Computed values

- FeNi4CuS8 (space group #216), +2% uniaxial strain along [111], other dimensions held: DFT-PBEsol mean distance to the nearest neighbour 2.196 Å, shortest distance from Ni to its first shell of neighbours 2.252 Å, longest distance from Ni to its first shell of neighbours 2.288 Å
- ordered Zr0.5Ti0.5O2 (space group #65), +1% biaxial strain in the (001) plane, other dimensions held: DFT-PBEsol mean distance to the nearest neighbour 2.000 Å, shortest distance from Ti to its first shell of neighbours 1.976 Å, longest distance from Ti to its first shell of neighbours 1.999 Å
- RuCoNi (space group I4mm), on the lattice of FeCoNi: DFT-PBEsol mean distance to the nearest neighbour 2.443 Å, mean distance from the Ru site to its 12 nearest neighbours 2.483 Å
- AlGaIn2N4 (space group #6), +5.4% shear strain between [001] and [010]: DFT-PBE mean distance to the nearest neighbour 1.987 Å, shortest distance from N to its first shell of neighbours 1.900 Å, longest distance from N to its first shell of neighbours 2.206 Å
- Si2GeO6 (space group #21), +2.4% biaxial strain in the (100) plane, other dimensions held: DFT-PBEsol mean distance to the nearest neighbour 1.656 Å, shortest distance from O to its first shell of neighbours 1.638 Å, longest distance from O to its first shell of neighbours 1.765 Å
- fluorite-type CoSi2 (space group #225), +3% biaxial strain in the (001) plane, other dimensions held: DFT-PBEsol mean distance to the nearest neighbour 2.353 Å, shortest distance from Si to its first shell of neighbours 2.353 Å, longest distance from Si to its first shell of neighbours 2.353 Å
- ZrS2, 2D slab: DFT-PBEsol mean distance to the nearest neighbour 2.550 Å, height between the outermost atoms 2.899 Å, lattice constant a 3.633 Å, mean distance from the S site to its 3 nearest neighbours 2.550 Å
- SrBaAs4O12 (space group #10), on the lattice of BaSrSb4O12: DFT-PBE mean distance to the nearest neighbour 2.050 Å, mean distance from the As site to its 6 nearest neighbours 1.963 Å
- AgCd2InS4 (space group Pmn21), on the lattice of AgCd2GaS4: DFT-PBEsol mean distance to the nearest neighbour 2.442 Å, mean distance from the In site to its 4 nearest neighbours 2.431 Å
- ordered Sc0.8In0.2N (space group #166), +1.6% biaxial strain in the (0001) plane, other dimensions held: DFT-PBEsol mean distance to the nearest neighbour 2.265 Å, shortest distance from Sc to its first shell of neighbours 2.242 Å, longest distance from Sc to its first shell of neighbours 2.275 Å
- NiO2 (space group #227), -3% biaxial strain in the (001) plane, other dimensions held: DFT-PBE mean distance to the nearest neighbour 1.866 Å, shortest distance from O to its first shell of neighbours 1.866 Å, longest distance from O to its first shell of neighbours 1.876 Å
- Hf2Ru2VN5 (space group I4/mmm), on the lattice of Hf2Ti2VN5: DFT-PBEsol mean distance to the nearest neighbour 2.087 Å, mean distance from the Ru site to its 6 nearest neighbours 2.172 Å